Simulation summary

formula; space group; method; result
AcAs₄LaTh₂; No. 10; r2SCAN+rVV10; states at Fermi level with spin-orbit coupling 0.40 per eV per atom
CNi₂SiU; No. 63; DFT (r2SCAN); resistivity times mean free path along worst axis 33.6 ×10⁻¹⁶ Ω m²
KBaNpS4; I4mm; r2SCAN+rVV10; "band centre from the valence band top (filled shells, Np 5f) -1.26 eV; electrons per atom (filled shells, S 3p) 4.7; band centre from the valence band top (filled shells, S 3p) -2.04 eV"
TlIn2NpO8; Cmmm; DFT (r2SCAN); "electron density of states mass 28 m_e; effective density of conduction states at 300 K 3.8e+21 per cm³; distance to the next conduction band 0.43 eV; hole mass 1.5 m_e; hole density of states mass 1.5 m_e; effective density of valence states at 300 K 4.7e+19 per cm³"
Al₄AuNi₅; No. 123; DFT (r2SCAN); "unscreened plasma energy of free electrons 6.11 eV; least unscreened plasma energy over polarisations 5.67 eV; lowest plasmon 16.10 eV; plasmonic quality −ε1/ε2 at 633 nm 0.47; sunlight absorbed by an opaque piece 37 %; daylight through a 10 nm film 38 %"
AgCo₃F₁₂Tl₂; No. 166; r2SCAN+U; "quadrupole coupling size (Co) 162 MHz; highest NQR line (Co) 34.6 MHz"
FePd2O6; P-31m; r2SCAN+rVV10; "hole mass (in the ab plane) 3.9 m_e; hole mass (along c) 4.2 m_e"
LaPS; No. 62; DFT (r2SCAN); bulk modulus 73 GPa